Computed values

4H-SiC, iridium atom occupying a silicon lattice site (Ir_Si), 4H polytype, charge 0, spin 1/2, on the hexagonal site of Si, about Cs symmetry, nucleus: Si with 4 C at 1.88 to 1.89 Å, 3.11 Å from the atom with the most spin by PBEsol on HSE06 geometries (remark: the isotropic part lacks core polarization) → isotropic ²⁹Si hyperfine coupling a -25.9 MHz, axial ²⁹Si hyperfine coupling b (A∥ = a + 2b) -1.34 MHz